DFT results

Fe4Pd4Ni(001) surface (#139), t_film = 7.2 Å by r2SCAN+rVV10 -> work function Φ 4.46 eV
NbMo3(110) surface (#225), t_film = 8.9 Å by HSE06 (remark: doubtful: it includes the strain energy of another functional's geometry) -> γ_surf 3.10 J/m2
Lu2SiO5 (P21/c), Hf substituting for Lu (site 2 of 2), 1 in 8 by vdW-DF-cx (remark: doubtful: differences from other cells or methods may come from unequal k-meshes, smearings or other settings) -> maximum atom-resolved spin moment 0.519 μB
MgPb2S2Se (P3m1), (11-20) surface, 6.1 Å film by PBEsol -> E_vac − E_VBM 4.62 eV
InAl2P2As (#8) by PET-OMat-S (machine-learned potential) (remark: without LO-TO splitting) -> highest optical phonon frequency at Γ 427 cm^-1
HfPt4S4Se6 (#12), two-dimensional structure, 1-layer-thick film by rVV10 -> cleavage energy 0.45 J/m2
Ba2Hf3O8(110) surface (#12), t_film = 17.1 Å by TM -> E_vac − E_VBM 4.89 eV
ordered InP0.25As0.5Sb0.25 (#115), Se incorporated on the P sublattice (Se_P), 1/4 substitution by r2SCAN -> ΔE_sub -0.07 eV